First-principles data

1. gaseous CF3OCH3, name: methyl trifluoromethyl ether: binary-encounter-Bethe (BEB) theory on G0W0 levels//ωB97X-D3(BJ) (remark: not checked against measurements) position of the maximum in the electron ionisation cross-section 107 eV
2. gaseous CMe4, name: neopentane: binary-encounter-Bethe (BEB) theory on G0W0 levels//ωB97X-D3(BJ) (remark: not checked against measurements) position of the maximum in the electron ionisation cross-section 73 eV
3. gaseous B(OH)3, name: trihydroxyborane: binary-encounter-Bethe (BEB) theory on G0W0 levels//ωB97X-D3(BJ) (remark: not checked against measurements) position of the maximum in the electron ionisation cross-section 94 eV
4. gaseous SnMe3(OCH2CF3), name: trimethyl(2,2,2-trifluoroethoxo)tin: binary-encounter-Bethe (BEB) theory on G0W0 levels//ωB97X-D3(BJ) (remark: not checked against measurements) position of the maximum in the electron ionisation cross-section 84 eV
5. gaseous SiCl4(NHMe2), name: tetrachloro(dimethylamine)silicon: binary-encounter-Bethe (BEB) theory on G0W0 levels//ωB97X-D3(BJ) (remark: not checked against measurements) position of the maximum in the electron ionisation cross-section 70 eV
6. gaseous AlMeBr, name: bromo(methyl)aluminium: binary-encounter-Bethe (BEB) theory on G0W0 levels//ωB97X-D3(BJ) (remark: not checked against measurements) position of the maximum in the electron ionisation cross-section 58 eV
7. gaseous SnI4, name: tin tetraiodide: binary-encounter-Bethe (BEB) theory on G0W0 levels//ωB97X-D3(BJ) (remark: not checked against measurements) position of the maximum in the electron ionisation cross-section 52 eV
8. gaseous Se(OH)(OiPr), name: hydroxo(isopropoxo)selenium: binary-encounter-Bethe (BEB) theory on G0W0 levels//ωB97X-D3(BJ) (remark: not checked against measurements) position of the maximum in the electron ionisation cross-section 76 eV